Relaxed structures from a DFT study of interstitial Si near the interface of SiO2 on Si3N4

They can include metastable forms and reference structures, such as a clean host or a free molecule. Learned potentials proposed many of the starting structures, and made any amorphous part.

A periodic cell (H11N81O75Si98), relaxed in HSE06:
265
Lattice="11.3 0 0 0 11.3 0 0.0291 0.0511 25.4063" pbc="T T T"
O 6.31 10.142 0.137
Si 6.866 8.619 0.243
Si 3.221 9.739 0.308
O 10.49 10.583 0.335
O 9.009 5.907 0.364
N 1.803 6.482 0.351
N 10.727 7.869 0.438
Si 9.646 2.26 0.71
O 4.993 5.924 0.805
N 4.196 8.375 0.816
N 1.683 9.277 0.88
O 11.091 2.962 0.968
Si 1.157 2.031 1.07
Si 6.13 4.804 1.095
N 3.792 11.152 1.087
N 8.309 3.101 1.3
Si 3.488 3.836 1.324
Si 5.523 10.914 1.282
Si 10.019 6.615 1.41
N 6.284 1.04 1.621
O 2.567 2.544 1.673
N 5.097 3.516 1.728
N 9.28 0.881 1.846
N 6.631 7.962 1.831
Si 10.631 11.13 1.891
N 11.217 5.515 2.006
Si 1.536 6.142 1.971
Si 7.788 1.602 2.086
N 0.687 0.887 2.223
N 2.723 4.966 2.334
N 7.12 5.286 2.437
Si 5.041 8.423 2.378
Si 1.318 9.2 2.578
Si 5.533 2.16 2.722
Si 8.046 3.897 2.81
N 5.218 10.062 2.798
N 9.163 7.106 2.898
H 10.287 9.056 2.948
N 10.996 9.775 2.861
Si 3.77 11.026 2.879
Si 7.409 6.927 2.953
N 1.493 7.55 3.08
N 7.087 2.551 3.42
Si 10.998 4.617 3.455
H 3.641 6.899 3.494
N 2.399 10.191 3.508
N 4.323 1.268 3.625
N 0.895 3.424 3.744
N 9.508 3.847 3.735
N 4.423 7.499 3.703
Si 0.727 1.693 3.838
Si 2.398 4.241 3.846
H 9.746 1.859 4.123
N 10.492 1.282 4.477
Si 9.674 6.71 4.53
N 11.184 5.996 4.642
N 6.852 7.378 4.58
N 2.441 5.668 4.727
Si 1.368 6.919 4.723
N 1.986 1.145 4.904
N 3.459 3.527 4.983
Si 3.551 1.864 5.096
N 8.46 5.545 5.12
Si 1.924 10.719 5.1
H 7.454 2.433 5.231
Si 5.274 7.212 5.166
Si 9.058 4.009 5.455
N 0.362 10.414 5.68
Si 10.317 0.308 5.811
N 9.284 7.776 5.838
Si 3.345 4.988 5.948
Si 7.81 6.843 5.92
N 8.117 2.685 5.971
N 4.903 5.666 6.019
N 1.894 7.695 6.208
N 3.118 10.139 6.223
H 5.632 10.691 6.293
N 8.963 10.673 6.313
H 10.871 4.994 6.368
N 10.207 4.281 6.644
N 5.108 8.282 6.562
N 4.235 1.527 6.659
Si 3.394 8.52 6.792
Si 9.325 9.068 6.896
Si 4.374 11.115 6.899
N 10.764 0.821 7.361
N 2.321 5.156 7.358
Si 5.839 5.264 7.426
N 7.036 6.557 7.399
Si 0.392 10.62 7.386
Si 7.537 2.464 7.57
N 6.128 3.536 7.634
Si 1.871 6.777 7.727
N 7.748 9.152 7.783
Si 8.072 10.883 7.819
N 6.872 0.84 7.922
Si 6.369 8.136 7.869
N 10.791 9.262 7.935
Si 4.733 2.546 8.052
N 1.667 0.184 8.15
N 0.637 3.126 8.239
Si 10.302 3.756 8.228
N 3.21 7.669 8.311
Si 0.564 1.468 8.454
N 8.997 2.667 8.531
Si 1.994 4.043 8.605
N 4.311 10.798 8.62
N 4.955 5.53 8.846
N 3.325 3.09 8.862
N 0.612 6.928 8.909
Si 5.72 0.356 9.205
Si 0.271 8.576 9.272
N 8.942 11.155 9.29
Si 4.334 6.998 9.433
Si 2.697 10.889 9.357
N 5.649 8.136 9.482
N 10.24 4.841 9.554
H 5.322 4.97 9.604
Si 9.481 1.464 9.69
N 5.174 1.859 9.656
N 1.748 9.493 9.825
N 11.183 1.315 10.068
N 1.708 4.813 10.128
H 9.393 4.796 10.099
Si 0.252 5.73 10.166
N 6.475 10.655 10.324
Si 3.664 2.284 10.372
N 2.635 0.889 10.577
Si 8.047 11.207 10.741
N 10.919 8.662 10.854
Si 5.87 9.141 10.86
N 8.38 1.617 10.994
N 3.86 6.463 11.011
H 8.786 7.058 10.987
Si 1.026 0.922 11.333
Si 2.91 5.003 11.313
Si 1.188 9.192 11.418
N 3.624 3.449 11.691
Si 9.956 7.541 11.732
N 11.15 6.244 11.798
N 4.45 9.122 11.907
O 7.047 8.791 11.956
N 0.954 10.668 12.176
Si 3.739 7.589 12.302
N 2.024 8.004 12.407
N 8.585 10.9 12.383
Si 8.745 1.338 12.618
O 2.207 5.412 12.734
Si 1.119 6.603 12.904
O 5.541 4.628 13.01
Si 7.351 9.97 13.073
N 5.95 11.032 13.076
N 10.061 2.218 13.185
Si 0.42 1.921 13.348
Si 4.357 3.522 13.301
N 9.543 8.168 13.28
Si 4.507 10.162 13.33
H 10.141 8.947 13.535
O 3.152 11.01 13.578
O 7.604 1.814 13.707
O 5.001 2.115 13.709
N 4.595 6.981 13.747
O 7.375 6.735 13.836
Si 1.557 10.734 13.758
Si 5.96 5.906 13.922
Si 6.185 1.109 14.044
O 1.05 3.2 14.121
Si 9.497 3.577 14.212
O 0.762 0.683 14.377
O 0.729 6.866 14.468
Si 8.349 7.896 14.486
O 3.427 3.833 14.635
N 7.492 9.398 14.695
O 1.219 9.459 14.672
N 4.77 9.467 14.902
Si 4.405 7.853 15.225
O 6.192 5.159 15.349
Si 2.069 3.304 15.394
Si 1.373 8.033 15.417
O 6.215 0.456 15.536
O 10.085 2.972 15.609
O 2.901 7.652 15.735
Si 6.18 10.107 15.672
O 9.064 7.629 15.911
O 2.321 1.851 16.128
O 5.46 7.346 16.363
O 1.353 4.299 16.501
Si 6.221 5.958 16.746
O 0.725 8.204 16.881
Si 10.197 2.162 16.983
O 10.308 5.631 16.954
O 11.303 1.002 17.068
O 8.728 1.576 17.225
Si 1.597 0.894 17.269
Si 9.188 6.751 17.264
O 6.053 9.878 17.282
O 7.677 6.159 17.422
O 1.853 10.568 17.414
Si 0.129 4.631 17.56
O 5.358 5.066 17.73
O 10.679 3.278 18.044
Si 1.137 9.243 18.076
O 4.615 2.742 18.366
O 2.182 1.554 18.633
Si 7.887 1.756 18.578
O 7.19 3.217 18.617
O 9.586 7.538 18.639
Si 5.749 10.73 18.637
O 6.757 0.658 18.665
Si 5.713 3.872 18.738
O 11.023 9.712 18.719
O 4.292 0.119 18.773
O 0.62 5.285 18.94
Si 3.728 1.606 19.1
O 2.025 8.414 19.186
Si 9.912 8.861 19.538
O 8.943 1.458 19.748
O 8.499 9.594 19.788
O 5.971 9.84 19.976
O 5.664 4.616 20.162
O 3.798 6.595 20.217
Si 0.71 5.039 20.538
Si 2.47 7.509 20.486
O 3.798 2.088 20.638
O 1.776 3.836 20.719
Si 7.317 9.842 20.884
O 1.306 6.485 21.016
O 10.556 8.761 21.039
Si 4.787 5.617 21.076
Si 8.909 0.982 21.286
O 10.62 4.585 21.303
Si 3.066 3.246 21.49
O 7.61 11.313 21.549
O 10.186 0.061 21.638
O 2.866 8.514 21.706
O 3.936 4.539 21.943
O 8.937 2.415 22.046
O 5.764 6.51 21.98
O 7.235 8.69 22.016
Si 10.801 9.955 22.14
O 1.077 10.269 22.37
Si 10.019 3.563 22.458
O 2.623 2.467 22.808
Si 6.783 7.38 22.876
O 11.264 2.697 22.99
Si 2.169 9.233 22.965
O 8.067 6.47 23.276
O 10.114 9.445 23.505
Si 1.38 2.946 23.686
O 9.316 4.327 23.703
O 1.434 4.622 23.768
O 1.278 8.159 23.797
O 3.673 6.543 24.014
O 3.204 9.851 24.063
Si 8.323 5.364 24.444
N 6.102 7.776 24.398
Si 2.535 5.504 24.587
H 9.565 1.825 24.745
O 1.478 1.891 24.912
O 6.918 4.767 25.034
Si 4.697 7.163 25.146
Si 9.955 9.262 25.097
O 3.354 4.238 25.184
Si 1.081 8 25.388
O 8.441 8.869 25.365

A periodic cell (H11N81O75Si98, charge -1, net moment 1 μB), relaxed in HSE06:
265
Lattice="11.3 0 0 0 11.3 0 0.0291 0.0511 25.4063" pbc="T T T"
O 6.306 10.135 0.125
Si 6.867 8.613 0.24
Si 3.219 9.72 0.291
O 10.491 10.583 0.334
O 8.993 5.909 0.372
N 1.8 6.474 0.356
N 10.72 7.865 0.438
Si 9.646 2.25 0.697
O 4.981 5.922 0.812
N 4.197 8.368 0.813
O 11.095 2.947 0.946
N 1.679 9.267 0.866
Si 1.162 2.02 1.076
Si 6.115 4.804 1.104
N 3.785 11.14 1.066
N 8.313 3.099 1.283
Si 3.478 3.833 1.338
Si 5.516 10.91 1.265
Si 10.011 6.617 1.412
N 6.273 1.041 1.601
O 2.563 2.541 1.695
N 5.087 3.516 1.734
N 9.27 0.875 1.834
N 6.63 7.96 1.827
Si 10.624 11.129 1.891
N 11.21 5.515 2.002
Si 1.53 6.142 1.977
Si 7.78 1.601 2.065
N 0.682 0.881 2.223
N 2.712 4.965 2.341
N 7.114 5.285 2.435
Si 5.04 8.422 2.377
Si 1.315 9.199 2.568
Si 5.526 2.154 2.715
Si 8.046 3.896 2.793
N 5.216 10.065 2.784
N 9.158 7.118 2.89
H 10.285 9.049 2.939
N 10.992 9.769 2.85
Si 3.766 11.026 2.869
Si 7.404 6.927 2.957
N 1.493 7.553 3.078
N 7.082 2.548 3.393
Si 10.989 4.625 3.457
H 3.627 6.915 3.494
N 2.397 10.191 3.494
N 4.318 1.266 3.622
N 0.881 3.427 3.745
N 9.499 3.856 3.725
N 4.419 7.502 3.699
Si 0.717 1.694 3.837
Si 2.385 4.242 3.856
H 9.738 1.88 4.122
N 10.474 1.274 4.446
Si 9.671 6.731 4.525
N 11.179 6.013 4.63
N 6.84 7.396 4.573
N 2.432 5.673 4.727
Si 1.367 6.929 4.731
N 1.979 1.142 4.894
N 3.443 3.528 4.989
Si 3.542 1.863 5.103
N 8.45 5.572 5.09
Si 1.923 10.715 5.092
H 7.406 2.493 5.173
Si 5.265 7.216 5.168
Si 9.035 4.035 5.442
N 0.353 10.399 5.649
Si 10.303 0.292 5.775
N 9.283 7.791 5.829
N 8.06 2.73 5.925
Si 7.806 6.863 5.913
Si 3.336 4.998 5.955
N 4.898 5.667 6.009
N 1.895 7.705 6.212
N 3.126 10.139 6.204
H 10.85 5.042 6.329
N 8.938 10.683 6.284
H 5.604 10.684 6.365
N 10.196 4.325 6.614
N 5.101 8.276 6.567
N 4.213 1.535 6.666
Si 3.394 8.53 6.8
Si 9.314 9.088 6.89
Si 4.34 11.129 6.943
N 10.772 0.83 7.302
N 2.317 5.186 7.359
Si 5.827 5.271 7.426
N 7.035 6.553 7.385
Si 0.391 10.621 7.36
Si 7.502 2.479 7.528
N 6.094 3.545 7.636
Si 1.868 6.803 7.748
N 7.724 9.15 7.734
Si 8.011 10.883 7.785
N 6.83 0.866 7.911
Si 6.367 8.127 7.872
N 10.781 9.279 7.923
N 1.697 0.186 8.076
Si 4.701 2.558 8.076
N 0.625 3.15 8.197
Si 10.288 3.784 8.194
N 3.21 7.7 8.328
Si 0.607 1.484 8.362
N 9.001 2.669 8.4
Si 1.971 4.073 8.603
N 4.274 10.829 8.666
N 4.952 5.562 8.843
N 3.285 3.104 8.859
N 0.589 6.957 8.905
Si 5.697 0.386 9.239
N 8.902 11.118 9.222
Si 0.247 8.607 9.282
Si 2.64 10.945 9.386
Si 9.505 1.411 9.483
N 10.21 4.861 9.533
Si 4.349 7.032 9.454
N 5.692 8.156 9.498
H 5.314 4.997 9.601
N 5.109 1.876 9.682
N 1.711 9.538 9.827
N 11.176 1.221 9.892
N 1.686 4.852 10.112
H 9.451 4.651 10.17
Si 0.22 5.753 10.163
N 6.503 10.728 10.346
Si 3.575 2.295 10.392
N 2.479 0.954 10.605
N 8.549 1.689 10.841
Si 8.098 11.319 10.754
N 10.905 8.695 10.864
Si 5.982 9.178 10.882
N 3.865 6.471 11.013
H 8.768 7.093 11.009
Si 0.756 0.875 11.314
Si 2.885 5.025 11.309
Si 1.183 9.212 11.432
N 3.549 3.465 11.689
N 11.142 6.283 11.791
Si 9.94 7.573 11.751
N 4.585 9.085 11.922
O 7.191 8.962 11.979
N 0.957 10.675 12.216
Si 3.78 7.597 12.31
Si 9.242 1.598 12.417
N 2.053 8.021 12.378
N 8.694 11.102 12.377
N 11.048 1.735 12.45
O 2.176 5.418 12.729
Si 1.121 6.633 12.893
O 5.446 4.593 13.04
Si 7.486 10.182 13.103
N 6.042 11.15 13.151
Si 4.253 3.498 13.315
N 9.559 8.19 13.308
Si 4.672 10.144 13.32
O 3.294 10.933 13.433
H 10.186 8.939 13.58
O 4.752 2.027 13.682
Si 8.421 3.347 13.711
Si 1.73 10.741 13.72
N 4.583 6.946 13.754
Si 5.967 5.871 13.911
O 7.313 6.83 13.866
Si 0.129 1.86 14.091
Si 6.053 1.229 14.209
O 7.241 2.243 14.335
O 1.274 0.769 14.445
O 0.822 3.248 14.525
O 0.76 6.923 14.458
Si 8.318 7.983 14.482
O 3.334 3.846 14.652
O 1.35 9.493 14.662
N 7.561 9.532 14.709
N 4.847 9.418 14.888
O 10.259 1.445 15.142
Si 4.443 7.823 15.23
O 6.208 5.14 15.342
Si 1.434 8.069 15.408
Si 2.06 3.396 15.562
O 5.984 0.449 15.652
Si 6.193 10.126 15.692
O 2.943 7.652 15.773
O 8.994 7.737 15.935
O 2.288 1.999 16.411
O 5.485 7.313 16.384
O 1.516 4.528 16.625
Si 10.188 1.819 16.698
Si 6.268 5.931 16.736
O 10.432 5.867 16.903
O 0.753 8.283 16.854
O 10.462 3.357 17.032
O 8.713 1.446 17.187
Si 9.194 6.827 17.244
O 6.117 9.84 17.311
Si 0.057 4.639 17.357
O 7.73 6.129 17.41
Si 1.637 0.935 17.488
O 0.035 1.008 17.492
O 1.926 10.606 17.492
O 5.426 5.03 17.739
Si 1.186 9.267 18.074
O 4.681 2.71 18.428
Si 7.95 1.72 18.563
O 7.26 3.185 18.614
O 6.826 0.621 18.75
Si 5.788 3.846 18.749
O 9.566 7.569 18.656
Si 5.819 10.692 18.659
O 4.371 0.09 18.844
O 11.081 9.702 18.76
O 2.266 1.504 18.869
O 0.259 4.777 18.944
O 2.081 8.39 19.144
Si 3.838 1.575 19.208
Si 9.949 8.864 19.553
O 9.013 1.481 19.751
O 8.557 9.628 19.822
O 6.022 9.784 19.998
O 5.727 4.598 20.178
O 3.816 6.543 20.184
Si 2.462 7.428 20.409
Si 0.654 4.878 20.487
O 3.946 2.091 20.738
O 1.815 3.779 20.735
O 1.254 6.377 20.749
Si 7.361 9.83 20.904
Si 4.822 5.601 21.061
O 10.584 8.731 21.059
Si 8.943 0.966 21.277
O 10.628 4.523 21.392
Si 3.119 3.234 21.52
O 10.223 0.048 21.634
O 7.641 11.308 21.561
O 2.8 8.38 21.692
O 3.964 4.549 21.955
O 5.773 6.529 21.963
O 7.29 8.68 22.044
O 8.944 2.371 22.089
Si 10.826 9.94 22.14
O 1.107 10.237 22.368
Si 10.019 3.509 22.525
O 2.651 2.465 22.837
Si 6.801 7.367 22.877
Si 2.164 9.16 22.946
O 11.27 2.648 23.055
O 8.066 6.429 23.277
O 10.13 9.448 23.509
Si 1.4 2.93 23.707
O 9.306 4.279 23.761
O 1.437 4.609 23.776
O 1.254 8.115 23.792
O 3.671 6.533 24.019
O 3.211 9.777 24.04
N 6.11 7.76 24.398
Si 8.312 5.34 24.463
Si 2.533 5.496 24.595
H 9.557 1.796 24.741
O 1.519 1.872 24.929
O 6.899 4.758 25.043
Si 4.699 7.157 25.145
Si 9.957 9.263 25.096
O 3.349 4.23 25.195
Si 1.072 7.985 25.386
O 8.44 8.872 25.356

A periodic cell (H11N81O75Si98, charge -1, net moment 1 μB), relaxed in HSE06:
265
Lattice="11.3 0 0 0 11.3 0 0.0291 0.0511 25.4063" pbc="T T T"
O 6.314 10.111 0.126
Si 6.873 8.589 0.24
Si 3.229 9.703 0.315
O 10.507 10.556 0.333
O 9.014 5.896 0.361
N 1.801 6.457 0.352
N 10.73 7.844 0.435
Si 9.658 2.232 0.712
O 5.007 5.889 0.793
N 4.205 8.337 0.806
O 11.105 2.936 0.95
N 1.694 9.24 0.894
Si 1.171 2.007 1.066
Si 6.144 4.772 1.099
N 3.802 11.114 1.084
N 8.325 3.076 1.302
Si 3.494 3.822 1.343
Si 5.535 10.882 1.279
Si 10.026 6.594 1.419
N 6.3 1.011 1.607
O 2.576 2.525 1.667
N 5.108 3.486 1.72
N 9.291 0.85 1.837
N 6.644 7.923 1.817
Si 10.649 11.103 1.895
N 11.22 5.49 2.008
Si 1.54 6.118 1.98
Si 7.8 1.574 2.084
N 0.7 0.863 2.213
N 2.732 4.961 2.344
N 7.133 5.26 2.437
Si 5.053 8.378 2.372
Si 1.335 9.152 2.6
Si 5.54 2.125 2.717
Si 8.057 3.87 2.817
N 5.234 10.016 2.784
N 9.175 7.094 2.898
N 11.013 9.743 2.859
Si 3.785 10.977 2.879
Si 7.421 6.904 2.963
H 10.296 9.035 2.968
N 1.519 7.502 3.101
N 7.095 2.518 3.413
Si 11.011 4.6 3.472
H 3.679 6.82 3.479
N 2.412 10.154 3.515
N 4.348 1.2 3.6
N 0.911 3.412 3.74
N 9.514 3.835 3.747
N 4.431 7.46 3.687
Si 0.741 1.683 3.831
Si 2.428 4.234 3.866
H 9.774 1.898 4.143
N 10.498 1.272 4.458
Si 9.695 6.707 4.538
N 11.2 5.977 4.645
N 6.856 7.389 4.57
N 2.482 5.592 4.83
Si 1.421 6.851 4.76
N 1.998 1.124 4.876
N 3.554 3.474 4.855
Si 3.572 1.83 5.051
N 8.463 5.555 5.107
Si 1.927 10.707 5.103
H 7.478 2.404 5.241
Si 5.274 7.189 5.163
Si 9.05 4.017 5.467
N 0.36 10.427 5.682
Si 10.315 0.321 5.809
N 9.296 7.783 5.834
Si 7.814 6.855 5.915
N 8.14 2.671 5.974
N 4.942 5.662 5.992
Si 3.442 4.807 6.059
N 1.887 7.704 6.21
N 3.112 10.141 6.235
H 5.618 10.682 6.307
N 8.963 10.684 6.311
H 10.848 5.022 6.4
N 4.223 1.53 6.623
N 5.102 8.277 6.552
N 10.174 4.318 6.67
Si 3.391 8.517 6.791
Si 9.326 9.081 6.894
Si 4.365 11.135 6.905
N 10.76 0.839 7.358
N 2.269 5.174 7.394
Si 5.849 5.264 7.408
N 7.048 6.578 7.397
Si 0.393 10.643 7.387
Si 7.532 2.474 7.577
N 6.186 3.569 7.644
Si 1.858 6.785 7.731
N 7.748 9.165 7.78
Si 8.065 10.896 7.818
N 6.878 0.851 7.907
Si 4.613 2.744 7.915
Si 6.366 8.146 7.855
N 10.788 9.287 7.939
N 1.658 0.211 8.16
N 0.582 3.153 8.268
Si 10.266 3.785 8.252
N 3.199 7.684 8.317
Si 0.552 1.495 8.457
N 8.992 2.674 8.546
Si 1.937 4.076 8.635
N 4.303 10.837 8.624
N 4.973 5.549 8.843
N 3.222 3.081 8.897
N 0.6 6.96 8.928
Si 5.697 0.45 9.179
Si 0.266 8.605 9.275
N 8.93 11.167 9.299
Si 4.332 7.008 9.423
Si 2.699 10.918 9.36
N 5.638 8.163 9.472
N 5.156 1.955 9.596
N 10.2 4.886 9.567
H 5.35 4.989 9.597
Si 9.479 1.474 9.694
N 1.742 9.52 9.831
N 11.18 1.318 10.078
H 9.345 4.86 10.099
N 1.656 4.832 10.17
Si 0.221 5.766 10.176
N 6.433 10.723 10.321
Si 3.663 2.299 10.356
N 2.646 0.887 10.605
Si 8.015 11.241 10.734
Si 5.846 9.193 10.831
N 10.91 8.697 10.86
N 8.374 1.644 10.998
N 3.845 6.476 11.007
H 8.773 7.1 10.99
Si 1.031 0.932 11.331
Si 2.886 5.016 11.319
Si 1.183 9.216 11.419
N 3.605 3.465 11.701
Si 9.946 7.58 11.733
N 11.125 6.279 11.815
O 7.024 8.83 11.933
N 4.435 9.145 11.905
N 0.941 10.684 12.191
Si 3.728 7.607 12.29
N 2.015 8.028 12.418
N 8.566 10.923 12.379
Si 8.735 1.354 12.616
O 2.197 5.441 12.75
Si 1.105 6.628 12.906
O 5.538 4.643 13.01
Si 7.332 9.992 13.061
N 5.934 11.053 13.088
N 10.055 2.227 13.194
Si 0.417 1.934 13.341
Si 4.346 3.541 13.292
N 9.529 8.21 13.28
Si 4.491 10.18 13.326
H 10.101 9.013 13.515
O 3.142 11.029 13.597
O 7.598 1.831 13.716
O 4.995 2.142 13.727
N 4.591 7 13.743
O 7.372 6.757 13.824
Si 1.547 10.752 13.765
Si 5.956 5.926 13.909
Si 6.175 1.131 14.048
O 1.038 3.215 14.127
Si 9.494 3.584 14.212
O 0.755 0.704 14.386
O 0.713 6.888 14.474
Si 8.338 7.921 14.478
O 3.421 3.853 14.639
N 7.479 9.418 14.688
O 1.211 9.484 14.692
N 4.758 9.483 14.904
Si 4.397 7.866 15.219
O 6.199 5.183 15.34
Si 2.065 3.319 15.389
Si 1.366 8.05 15.416
O 6.205 0.475 15.544
O 10.078 2.981 15.617
O 2.894 7.664 15.733
Si 6.169 10.125 15.662
O 9.049 7.641 15.907
O 2.32 1.866 16.131
O 5.443 7.356 16.369
O 1.345 4.307 16.506
Si 6.215 5.971 16.739
O 0.724 8.211 16.887
Si 10.196 2.165 16.983
O 10.296 5.637 16.955
O 11.304 1.008 17.076
O 8.732 1.564 17.23
Si 1.6 0.902 17.266
Si 9.178 6.762 17.257
O 6.058 9.886 17.277
O 7.667 6.174 17.427
O 1.855 10.575 17.419
Si 0.118 4.636 17.558
O 5.36 5.061 17.716
O 10.669 3.283 18.048
Si 1.14 9.249 18.078
O 4.625 2.735 18.355
O 2.188 1.557 18.632
Si 7.891 1.752 18.581
O 7.198 3.215 18.612
O 9.584 7.546 18.632
Si 5.754 10.727 18.635
O 6.757 0.659 18.678
Si 5.719 3.869 18.724
O 11.028 9.718 18.726
O 4.295 0.114 18.773
O 0.61 5.287 18.941
Si 3.736 1.604 19.093
O 2.027 8.416 19.19
Si 9.915 8.863 19.537
O 8.944 1.452 19.754
O 8.503 9.597 19.787
O 5.976 9.833 19.974
O 5.666 4.612 20.148
O 3.799 6.589 20.209
Si 0.713 5.032 20.536
Si 2.472 7.504 20.485
O 3.81 2.088 20.629
O 1.784 3.832 20.707
Si 7.321 9.832 20.885
O 1.308 6.477 21.013
O 10.556 8.749 21.036
Si 4.791 5.612 21.067
Si 8.915 0.97 21.291
O 10.628 4.571 21.304
Si 3.071 3.241 21.484
O 10.19 0.045 21.637
O 7.613 11.303 21.554
O 2.87 8.5 21.709
O 3.943 4.532 21.933
O 5.773 6.502 21.964
O 7.245 8.673 22.008
O 8.946 2.402 22.051
Si 10.806 9.939 22.143
O 1.082 10.25 22.368
Si 10.032 3.548 22.464
O 2.631 2.454 22.796
Si 6.793 7.361 22.873
O 11.279 2.678 22.981
Si 2.171 9.214 22.973
O 8.073 6.442 23.265
O 10.12 9.427 23.504
Si 1.392 2.927 23.688
O 9.333 4.314 23.704
O 1.445 4.602 23.761
O 1.279 8.141 23.801
O 3.676 6.514 24.011
O 3.206 9.829 24.066
Si 8.332 5.345 24.448
N 6.109 7.749 24.389
Si 2.538 5.481 24.598
H 9.567 1.804 24.743
O 1.494 1.866 24.904
O 6.931 4.739 25.03
Si 4.707 7.13 25.14
Si 9.963 9.239 25.1
O 3.349 4.216 25.196
O 8.445 8.848 25.345
Si 1.085 7.975 25.396
